Simulation summary

Cu2O(100) with 5.6 bridging OH per nm² (a model of copper's native oxide), reaction O-H* + Ru(PhEt)(Et-chd) → O-Ru(Et-chd)(PhEt·H)* (Ru(PhEt)(Et-chd) = (1-ethyl-1,4-cyclohexadiene)(ethylbenzene)ruthenium), 1.43 nm² cell by rev-vdW-DF2//r2SCAN+rVV10 (remark: r2SCAN+rVV10 missed its lab check on barriers; a lower path may exist) → transition-state energy (relative to the separated reactants) 0.75 eV
amorphous HfO2, reaction Hf-O + H2O → Hf-OH + H-O of one molecule with one Hf-O bond, at one 2.48 Å bond picked as typical, with the attacked Hf bonded to 7 O, and the leaving O to 3 Hf at angles of 96° and 138° to the bond, with the molecule beside it, before it reacts by r2SCAN+rVV10 (remark: a learned potential made the glass; other bonds change too) → Bader charge of the attacked Hf 2.60 e, Bader charge of the leaving O -1.35 e, Bader charge of the molecule's O -1.34 e, Bader charge of the transferred H 0.65 e
reaction MoO2F2(g) + CH3OH(g) → Mo(s) + CO2(g) + H2O(g) + 2 HF(g) by r2SCAN+rVV10//rev-vdW-DF2 (remark: this method missed its lab check, putting depositions too far uphill) → electronic reaction energy 1.28 eV, reaction free energy with each gas at 1 bar (200 °C) 0.07 eV, reaction free energy with each gas at 1 bar (300 °C) -0.17 eV, reaction free energy with each gas at 1 bar (400 °C) -0.41 eV
CH3CH(CH3)NC(CH2)NCH(CH3)CH3 on the Si-terminated (111) surface of CoSi2 by optB88-vdW//rev-vdW-DF2 (remark: the same calculation in rev-vdW-DF2 missed its lab check) → formation energy (against CH4(g), NH3(g) and H2(g)) 5.61 eV